Simulation summary

With r2SCAN+rVV10, we obtain for the ligand transfer O* + GeF4 → O-GeF3* + F*, which hands F to a top Zn atom (originally bonded to 3 O) on bare (10-10) surface of wurtzite ZnO (lateral cell area of 1.34 nm²) a r(F–Zn) for the newly formed bond, product of 1.97 Å and a r(Ge–O) for the newly formed bond, product of 1.87 Å.